DFT (r2SCAN) gives the (11-20) surface of B2NP (space group R3m) (8.7 Å film) a calculated smallest direct gap of 1.233 eV.

DFT (PBEsol) predicts that zinc-blende SiSn has a calculated smallest direct gap of 0.359 eV.